Calculated properties

PBE predicts that cubic HoPt (Pm3̄m) (remark: 4f moments left out) has a magnetization M of 0.0 μB per atom.

r²SCAN+rVV10 gives triclinic Rb₂AsTe₃ (P1̄) a volume per atom of 39 Å^3/atom.

r²SCAN predicts that hexagonal V₂CrB₆ (P6/mmm) (non-spin-polarized) has a heat of formation of -0.6 eV/atom.

r²SCAN gives rhombohedral Ta₆Zn₇ (R3̄m) a volume per atom of 15 Å^3/atom.

PBEsol gives K2PtCl6-type potassium hexahydridosilicate (compare: mixture) a DFT energy gap at the PBEsol level of 1.81 eV.

r²SCAN+rVV10 predicts that PNH3Cl3 (P21/m) has a magnetization M of 0.0 μB per atom.

r²SCAN gives hexagonal Na₆MgSe₄ (P6₃mc) a heat of formation of -1.3 eV/atom.

HSE06 gives CsCd4As3 (R-3m) a calculated direct gap Eg^dir of 0.08 eV, a D_calc of 5.88 g cm⁻³ and an energy relative to the most stable decomposition products of 8 meV per atom.

r²SCAN+U predicts that orthorhombic lithium chromium oxide (Cmc2₁) has a calculated bandgap energy of 3.4 eV.

PBE gives GdFeO3-type erbium aluminate a B0 of 196 GPa.

r²SCAN+rVV10 gives Li2CuGaP2 (P-4m2) a heat of formation of -0.5 eV/atom.

r²SCAN+U fit to orders, Monte Carlo predicts that orthorhombic vanadium monoxide (Cmcm) (transition: Néel) has a T_N (fit to magnetic configurations) of 822 K.

r²SCAN+rVV10 predicts that triclinic BaPbP₂Se₆ (P1̄) has a D_calc of 5.31 g cm⁻³, an energy relative to the most stable decomposition products of 10 meV per atom and a cohesive energy of 3.67 eV/atom.

r²SCAN gives orthorhombic sodium zinc phosphate (Imma) a D_calc of 3.65 g cm⁻³, an energy relative to the most stable decomposition products of 92 meV per atom and a cohesive energy of 4.65 eV/atom.

r²SCAN linear response, Monte Carlo gives monoclinic CoFeF₆ (P2₁/c) (transition: Néel) a T_N (linear response) of 437 K.

a test of r²SCAN's magnetic order (no splitting calculated) predicts that tetragonal Cs₃MnH₅ (I4/mcm) has a HSE06 mean altermagnetic band splitting of 0.000 eV.